formula, symmetry, system, theory, calculated energy gap [eV], experiment
MgCdZnO3, "P3m1, trigonal", P = 5 GPa, PBEsol0, 2.65, -
Zr2AgAl, Cmmm, -, HSE06 hybrid DFT, 0.00, -
Ge2MnSe4, "R-3m, rhombohedral", -, HSE06 hybrid DFT, 0.00, -
Mg4HgZnO6, "C2/m, monoclinic", -, HSE06 hybrid DFT, 2.94, -
PdNiSi2, "Pmm2, orthorhombic", -, HSEsol, 0.00, -
4H-silicon carbide, "P63mc, hexagonal", P = 5 GPa, MS0, 2.77, "SiC (4H, P63mc) at ambient pressure: band gap = 3.2 eV (indirect)"
MgZn2CdS2Se2, Pm, -, GGA-PBEsol, 1.41, -
InSbS3, "C2/m, monoclinic", under biaxial strain of -1% in the (100) plane, HSE06+D3(BJ), 1.62, -